Formula & Case & Method & Remark & Binding energy of the Cu 2p3/2 photoemission line (zero at the Fermi level, calibrated using one measured line) [eV] & Binding energy offset of the copper 2p3/2 photoemission peak from the substrate's own peak [eV] & Initial-state Cu 2p3/2 chemical shift referenced to the substrate signal [eV] & Relaxation contribution to the Cu 2p3/2 chemical shift with respect to the substrate peak [eV] \\
\hline
pristine copper (111) substrate & surface Cu atom (bonded to 9 Cu, and to Br of the adsorbate; level with the adsorbate-free surface's top heavy atom; one of 3 alike) beside reacted BrF3 (split into Br (on Cu) and 3 × F (on Cu)), coverage 1.14 per nm² & r2SCAN ΔSCF on r2SCAN+rVV10 geometries & its lab check passed, but had no case like this; other products may be lower & 932.63 & -0.17 & -0.30 & 0.13 \\